DFT results

Crystal, Space group, Method, Computed band gap [eV]
Sr2Mn2SbAsF2, P4mm, hybrid DFT (HSE06), 1.39
PTeI, R3m, HSE06+D3, 0.90
Li2PdAs, Fm-3m, DFT (r2SCAN), 0.00
PtSnS, R3, G0W0 with spin-orbit coupling, 1.24
TlLaSe2, R-3m, hybrid DFT (HSE06), 2.08
BaBr2F, C2/m, hybrid DFT (HSE06), 3.18
TlInSiS4, I222, hybrid DFT (HSE06), 3.39
MgInCl3, R-3, vdW-DF3-opt2, 2.94
Mg3ZrN3F, Pm-3m, hybrid DFT (HSE06), 2.66
mercuric thiocyanate (Hg(SCN)2), C2/m, hybrid DFT (HSE06), 3.44
InSn2Br5, I4/mcm, hybrid DFT (HSE06), 2.80
CsZnCl3, Amm2, hybrid DFT (HSE06), 5.18
Cs2LiPS4, Fddd, DD-r2SCANH with spin-orbit coupling, 5.23
Ba2Zn3I, R-3m, r2SCAN+rVV10, 0.00
KCuBeSiSe4, Ama2, hybrid DFT (HSE06), 2.24
RbBa4Sb3O, I4/mcm, G0W0 with spin-orbit coupling, 1.93
NaYOsH6, F-43m, r2SCAN+rVV10, 3.21
NaN3, R-3m, DD-r2SCANH, 7.74
lithium aluminum chloride (LiAlCl4), Pmn21, DFT (r2SCAN), 6.25
NaBaCo2O4, I-4, r2SCAN+U, 0.92
Rb3KI4, Pm-3m, r2SCAN+rVV10, 4.44
K2NbO3(OH), Cc, DFT (r2SCAN), 2.45
Ga2SiF6, Fm-3m, G0W0 with spin-orbit coupling, 7.41
NbFeB3, Cmcm, DFT-PBEsol, 0.00